{"formula": "(100) Y₄AsTe₃ surface", "sg": "#139", "case": "12.0 Å thick film", "xc": "HSE", "remark": "doubtful: it includes the strain energy of another functional's geometry", "surface energy [J/m2]": 0.41}
{"formula": "Bi5Sb7", "sg": "Cm", "case": "(010) surface, 6.6 Å film", "xc": "HSE", "remark": "doubtful: it includes the strain energy of another functional's geometry", "surface energy [J/m2]": 0.46}
{"formula": "BaAgSi", "sg": "P63/mmc", "case": "(11-20) surface, 10.9 Å film", "xc": "MS0", "remark": "doubtful: it includes the strain energy of another functional's geometry", "surface energy [J/m2]": 0.75}
{"formula": "(110) BaScAgS₂Se surface", "sg": "#63", "case": "3.8 Å thick film", "xc": "MS-B86bl", "remark": "doubtful: it includes the strain energy of another functional's geometry", "surface energy [J/m2]": 0.49}
{"formula": "Cs2Zn2STe2", "sg": "C2/m", "case": "(110) surface, 12.4 Å film", "xc": "MS0", "remark": "doubtful: it includes the strain energy of another functional's geometry", "surface energy [J/m2]": 0.17}
{"formula": "(112̄0) ScIn₃GaN₅ surface", "sg": "#160", "case": "6.9 Å thick film", "xc": "PET-OMat-S (machine-learned potential)", "surface energy [J/m2]": 1.30}
{"formula": "(110) Sc₂RuNi surface", "sg": "#225", "case": "6.7 Å thick film", "xc": "HISS", "remark": "doubtful: it includes the strain energy of another functional's geometry", "surface energy [J/m2]": 1.96}
{"formula": "(112̄0) Na₄AgCl₅ surface", "sg": "#166", "case": "7.9 Å thick film", "xc": "GGA-PBEsol", "surface energy [J/m2]": 0.32}
{"formula": "(100) ScAlGe surface", "sg": "#63", "case": "9.8 Å thick film", "xc": "GGA-PBEsol", "surface energy [J/m2]": 1.38}
{"formula": "(100) Cd₃SnSe₄ surface", "sg": "#121", "case": "6.2 Å thick film", "xc": "PET-OMat-S (machine-learned potential)", "surface energy [J/m2]": 0.42}
{"formula": "(110) Ti₂Ga₃ surface", "sg": "#83", "case": "17.6 Å thick film", "xc": "r2SCAN+SOC", "remark": "doubtful: it includes the strain energy of another functional's geometry", "surface energy [J/m2]": 2.11}
{"formula": "(100) LaPdCuSn₂ surface", "sg": "#11", "case": "9.1 Å thick film", "xc": "GGA-PBEsol", "surface energy [J/m2]": 1.10}
{"formula": "(100) BaIn₂Te₄ surface", "sg": "#125", "case": "12.7 Å thick film", "xc": "HSE", "surface energy [J/m2]": 0.17}
{"formula": "(110) ScZrRuIn surface", "sg": "#99", "case": "11.4 Å thick film", "xc": "HISS", "remark": "doubtful: it includes the strain energy of another functional's geometry", "surface energy [J/m2]": 1.75}
{"formula": "V3W3Cr2", "sg": "Immm", "case": "(010) surface, 6.4 Å film", "xc": "r²SCAN", "surface energy [J/m2]": 3.36}
{"formula": "(100) TiCrN surface", "sg": "#129", "case": "5.9 Å thick film", "xc": "r²SCAN", "remark": "doubtful: it includes the strain energy of another functional's geometry", "surface energy [J/m2]": 2.90}
{"formula": "MgGeN₂ (magnesium germanium nitride)", "sg": "#14", "case": "(001) surface, 8.3 Å thick film", "xc": "HSE", "surface energy [J/m2]": 2.03}
{"formula": "(001) Ta₂WGe₃Si₃ surface", "sg": "#5", "case": "19.8 Å thick film", "xc": "r2SCAN+D3(BJ)", "surface energy [J/m2]": 2.36}
{"formula": "PbCdSnTe3", "sg": "Imm2", "case": "(100) surface, 6.6 Å film", "xc": "vdW-DF2", "remark": "doubtful: it includes the strain energy of another functional's geometry", "surface energy [J/m2]": 0.39}
{"formula": "PtAu3", "sg": "R-3m", "case": "(11-20) surface, 7.1 Å film", "xc": "DFT-LDA", "remark": "doubtful: it includes the strain energy of another functional's geometry", "surface energy [J/m2]": 1.97}
{"formula": "(110) ScFeIrRh surface", "sg": "#216", "case": "4.4 Å thick film", "xc": "BEEF-vdW", "remark": "doubtful: it includes the strain energy of another functional's geometry", "surface energy [J/m2]": 1.60}
{"formula": "(112̄0) Ba₂H₃I surface", "sg": "#164", "case": "11.1 Å thick film", "xc": "WC", "remark": "doubtful: it includes the strain energy of another functional's geometry", "surface energy [J/m2]": 0.40}
{"formula": "TiMo2", "sg": "I4/mmm", "case": "(110) surface, 8.8 Å film", "xc": "HSE", "remark": "doubtful: it includes the strain energy of another functional's geometry", "surface energy [J/m2]": 2.66}
{"formula": "(101) SrRh₂Sn₂ surface", "sg": "#139", "case": "4.1 Å thick film", "xc": "HSE", "remark": "doubtful: it includes the strain energy of another functional's geometry", "surface energy [J/m2]": 1.14}